Computed values

## triclinic MgC20N2F28 [P-1]
DD-RSH-CAM results
computed E_gap: 7.76 eV

## monoclinic Sr2SiTe2S2 [P2_1/m]
r2SCAN+rVV10 results
computed E_gap: 1.32 eV

## Sn2Te5 [C2/m], (100) surface
band alignment in G0W0 (on r2SCAN's bands) results
quasiparticle ionisation energy (IE) from G_0W_0: 5.04 eV
depth of the G0W0 conduction band minimum below the vacuum level at the most stable surface: 4.57 eV

## wurtzite GaSb [P6_3mc]
r2SCAN+rVV10 results
V/N: 28.4 Å^3/atom

## VIr2 [I41/amd]
r2SCAN results
mass density: 17.43 g/cm³
energy relative to the most stable decomposition products: 35 meV per atom
cohesive energy (E_coh): 6.84 eV/atom
DOS at EF: 0.65 per eV per atom

## orthorhombic Y6Pd2Zn [Immm]
r2SCAN, with the LDA for the positron results
bulk positron lifetime: 194 ps

## ErIrPb [P-62m]
r2SCAN results
ΔHf: -0.68 eV/atom

## triclinic Ag16CuCd8Si7O32 [P1]
HSE06 results
computed smallest direct gap: 1.05 eV